Computed values

[r2SCAN+U, with HSE06's ε∞] NiCaSi₂O₆ in C2/c: max. Gamma-point phonon frequency (incl. LO/TO splitting) = 1128 cm⁻¹
[r2SCAN, with HSE06's ε∞] GdScO3 in Pnma: max. Gamma-point phonon frequency (incl. LO/TO splitting) = 697 cm⁻¹
[r2SCAN, with HSE06's ε∞] YCrO3 in Pnma: max. Gamma-point phonon frequency (incl. LO/TO splitting) = 732 cm⁻¹
[r²SCAN] W₂ZrO₈ in C2/m: max. Gamma-point phonon frequency (incl. LO/TO splitting) = 1024 cm⁻¹
[r2SCAN, with HSE06's ε∞] CoNiNd₂O₆ in P2₁/c: max. Gamma-point phonon frequency (incl. LO/TO splitting) = 645 cm⁻¹